LaCu6Ga6 (Immm) / r2SCAN / bare Drude plasma energy: 5.42 eV / minimum Drude plasma frequency over polarization directions: 5.03 eV / energy of the lowest-lying plasmon: 14.25 eV / localised surface plasmon Q factor (−ε_1/ε_2) for 633 nm light: 0.13 / solar-weighted absorptance of an optically thick sample: 34 % / visible light transmission (VLT) through a 10 nm film: 15 %